DFT results

Within r2SCAN meta-GGA, V4Mo3Pt (space group P4/mmm) is found to have a heat of formation of -0.27 eV per atom.
CsZnTiOF5 (space group Imma) was studied in r2SCAN meta-GGA, where its EFG tensor eigenvalue V$_{zz}$ for Cs equals 2.44 ×10²¹ V/m², its Cs-site field-gradient asymmetry parameter equals 0.04, its modulus of the cesium nuclear quadrupole coupling e²Qq/h equals 0.203 MHz, its highest ν$_{NQR}$(Cs) equals 0.043 MHz, its EFG tensor eigenvalue V$_{zz}$ for Zn equals -3.78 ×10²¹ V/m² and its Zn-site field-gradient asymmetry parameter equals 0.46.
Sc$_{6}$P$_{2}$SeS$_{3}$ (space group C2/m) was studied in r2SCAN meta-GGA, where its real part of the dielectric constant at a wavelength of 633 nm equals 0.43 and its imaginary part of the relative permittivity at 633 nm equals 2.4.
Within r2SCAN+rVV10, K$_{3}$MnSc$_{3}$Te$_{8}$ (space group R$\bar{3}$m) is found to have a volume per atom of 33.0 Å³/atom.
Within r2SCAN+rVV10, C$_{3}$H$_{6}$BiI$_{2}$NS$_{2}$ (space group C2/c) is found to have an elastic modulus c$_{11}$ of 15.0 GPa, an elastic modulus c$_{12}$ of 8.1 GPa, an elastic modulus c$_{13}$ of 6.3 GPa, an elastic modulus c$_{22}$ of 28.4 GPa, an elastic modulus c$_{23}$ of 8.2 GPa and an elastic modulus c$_{33}$ of 17.4 GPa.
Within r2SCAN+rVV10, Cs$_{2}$NbIBr$_{5}$ (space group I4mm) is found to have a conduction-band effective mass of 2.10 m₀.
Within r2SCAN meta-GGA, BaIrAgIn$_{2}$ (space group P4/mmm) is found to have a colour parameter L* of 71, a redness (a*) of -1, a b* of -4 and a chroma (C*$_{ab}$) of 4.
CoPt$_{5}$Zn$_{4}$ (space group P4/mmm) was studied in r2SCAN meta-GGA, where its unscreened plasma energy of the conduction electrons equals 6.34 eV, its LSPR quality factor −ε′/ε″ (λ = 633 nm) equals 0.35, its opaque-surface solar absorptance α$_{sol}$ equals 34 %, its daylight transmittance of a 10 nm film equals 26 %, its spectral extent of optical hyperbolicity equals 0.00 eV and its average imaginary part of the interband relative permittivity (800–2500 nm) equals 33.
Within r2SCAN meta-GGA, Sr2CuGa7 (space group P-4m2) is found to have a heat of formation of -0.45 eV per atom.
Within r2SCAN meta-GGA, Co2NiGe2 (space group Pmma) is found to have a shear elastic modulus of 98.1 GPa, a Young's modulus (Y) of 251 GPa, a ν of 0.28, a density of 8.71 g/cm³, a bulk modulus B of 191 GPa and a universal anisotropy index A^U of 0.33.
Ba$_{2}$ZnIn$_{3}$Ga$_{4}$ (space group P$\bar{4}$m2) was studied in r2SCAN meta-GGA, where its intensity reflection coefficient at 450 nm equals 60 %, its intensity reflection coefficient at 550 nm equals 59 %, its intensity reflection coefficient at 633 nm equals 59 % and its intensity reflection coefficient at 650 nm equals 58 %.
Within r2SCAN meta-GGA, NaAsP2O8 (space group C2/m) is found to have an occupation n_2p per O atom of 4.9 and an oxygen 2p band centre (filled states only, valence band top at zero) of -3.23 eV.
Ba$_{4}$EuPt$_{3}$O$_{12}$ (space group C2/m) was studied in r2SCAN meta-GGA, where its shortest Pt–O bond length equals 1.97 angstrom, its shortest Eu–O bond length equals 2.22 angstrom and its shortest Ba–O bond length equals 2.75 angstrom.
PdCaBaSi3 (space group Fmmm) was studied in r2SCAN meta-GGA, where its volume per atom equals 23.6 Å³/atom.
Within r2SCAN shifted to the HSE06 gap, AgCrSnSe$_{3}$ (space group Cmcm) is found to have a refractive index in the long-wavelength limit of 3.44, an electronic part of the relative permittivity (ε$_{el}$) of 11.8, a n at 589 nm of 4.13, a Δn (long-wavelength limit) of 0.146, a refractive-index anisotropy at 589 nm of 0.293 and a direct absorption onset at α = 1 μm⁻¹ of 1.49 eV.
Cs$_{2}$NaLuBi$_{2}$ (space group Ibam) was studied in r2SCAN+rVV10, where its bismuth 6s band centre (filled states only, valence band top at zero) equals -9.72 eV, its occupation n_6p per Bi atom equals 4.4 and its bismuth 6p band centre (filled states only, valence band top at zero) equals -1.07 eV.
C$_{7}$H$_{13}$N$_{13}$O$_{5}$ (space group P$\bar{1}$) was studied in r2SCAN+rVV10, where its volume per atom equals 9.3 Å³/atom.
MgIn$_{12}$Bi$_{6}$ (space group R$\bar{3}$m) was studied in r2SCAN+rVV10, where its intensity reflection coefficient at 450 nm equals 75 %, its intensity reflection coefficient at 550 nm equals 77 %, its intensity reflection coefficient at 633 nm equals 79 % and its intensity reflection coefficient at 650 nm equals 79 %.
Ti$_{2}$GaB$_{2}$ (space group Cmmm) was studied in r2SCAN meta-GGA, where its ε$_{2}$ at 0.5 eV excluding the intraband (Drude) term equals 38, its ε$_{2}$ at 0.75 eV excluding the intraband (Drude) term equals 32, its ε$_{2}$ at 1 eV excluding the intraband (Drude) term equals 32, its ε$_{2}$ at 1.25 eV excluding the intraband (Drude) term equals 29, its ε$_{2}$ at 1.5 eV excluding the intraband (Drude) term equals 22 and its ε$_{2}$ at 2 eV excluding the intraband (Drude) term equals 18.
Y6Cu2Al (space group Immm) was studied in r2SCAN meta-GGA, where its optical absorption per unit volume of a small spherical particle in water between 400 and 700 nm equals 22 μm²/μm³ and its optical absorption per unit volume of a small spherical particle in water between 700 and 1350 nm equals 5.3 μm²/μm³.
W$_{2}$MoTe$_{2}$Se$_{4}$ (space group P3m1) was studied in r2SCAN shifted to the HSE06 gap with spin–orbit coupling, where its refractive index in the long-wavelength limit equals 3.64, its electronic part of the relative permittivity (ε$_{el}$) equals 13.2, its n at 589 nm equals 4.18, its Δn (long-wavelength limit) equals 0.814, its refractive-index anisotropy at 589 nm equals 1.118 and its direct absorption onset at α = 1 μm⁻¹ equals 1.28 eV.
Within r2SCAN meta-GGA, ruthenium-99 Mössbauer spectra of MgRuTeO$_{6}$ (space group P4$_{2}$nm) is found to have a Ru isomer shift relative to Ru metal of -0.24 mm/s, a Ru quadrupole coupling constant of 1.39 mm/s, an EFG tensor eigenvalue V$_{zz}$ for Ru of 18.0 ×10²¹ V/m² and a Ru-site field-gradient asymmetry parameter of 0.09.
Within r2SCAN meta-GGA, BaLaSn3 (space group Cmcm) is found to have an optical absorption per unit volume of a small spherical particle in water between 400 and 700 nm of 13 μm²/μm³ and an optical absorption per unit volume of a small spherical particle in water between 700 and 1350 nm of 6.5 μm²/μm³.
CrP$_{2}$S$_{6}$ (space group R3) was studied in r2SCAN+rVV10, where its EFG tensor eigenvalue V$_{zz}$ for Cr equals -1.25 ×10²¹ V/m², its Cr-site field-gradient asymmetry parameter equals 0.00, its modulus of the chromium nuclear quadrupole coupling e²Qq/h equals 4.55 MHz and its highest ν$_{NQR}$(Cr) equals 2.28 MHz.
Gadolinium-155 Mössbauer spectra of RaGdSi$_{4}$N$_{7}$ (space group P6$_{3}$mc) was studied in r2SCAN meta-GGA, where its δ(Gd) relative to the SmPd$_{3}$ source equals 0.38 mm/s, its Gd quadrupole coupling constant equals -1.54 mm/s, its EFG tensor eigenvalue V$_{zz}$ for Gd equals -3.49 ×10²¹ V/m² and its Gd-site field-gradient asymmetry parameter equals 0.00.
Ba$_{2}$FeSbS$_{5}$ (space group Pnma) was studied in r2SCAN+rVV10, where its c-axis electron effective mass equals 14 m₀.
Within r2SCAN meta-GGA, Ca$_{5}$ScAu$_{6}$ (space group Cmmm) is found to have an ε$_{2}$ at 0.5 eV excluding the intraband (Drude) term of 59, an ε$_{2}$ at 0.75 eV excluding the intraband (Drude) term of 31, an ε$_{2}$ at 1 eV excluding the intraband (Drude) term of 11, an ε$_{2}$ at 1.25 eV excluding the intraband (Drude) term of 6.8, an ε$_{2}$ at 1.5 eV excluding the intraband (Drude) term of 5.6 and an ε$_{2}$ at 2 eV excluding the intraband (Drude) term of 4.4.
Y$_{5}$Rh$_{2}$O$_{12}$ (space group C2/m) was studied in r2SCAN meta-GGA, where its average Bader charge of Y equals 2.25 e, its average Bader charge of Rh equals 1.72 e and its average Bader charge of O equals -1.22 e.
Within r2SCAN meta-GGA, Ca$_{3}$AgSn$_{3}$ (space group C2/m) is found to have an occupation n_4d per Ag atom of 9.8, a mean energy of the filled silver 4d states measured from the Fermi level of -5.10 eV, an occupation n_5s per Sn atom of 1.6, a mean energy of the filled tin 5s states measured from the Fermi level of -7.35 eV, an occupation n_5p per Sn atom of 3.7 and a mean energy of the filled tin 5p states measured from the Fermi level of -2.07 eV.
TlAsF$_{6}$ (thallium hexafluoroarsenate) (space group R$\bar{3}$) was studied in r2SCAN meta-GGA, where its conduction-band effective mass equals 0.94 m₀.
C$_{9}$H$_{10}$N$_{4}$O$_{2}$ (space group P$\bar{1}$) was studied in r2SCAN+rVV10, where its hole eff. mass (6° from a) equals 2.0 m₀ and its effective mass of holes at 17° to the c-axis equals 10 m₀.
CsLu$_{2}$Cu$_{3}$Se$_{5}$ (space group Cmcm) was studied in r2SCAN with spin–orbit coupling, where its VB spin splitting equals 0.00 meV, its spin-splitting parameter α of the valence band equals 0.00 eV Å, its conduction-band spin splitting equals 0.00 meV and its spin-splitting coefficient α for conduction electrons equals 0.00 eV Å.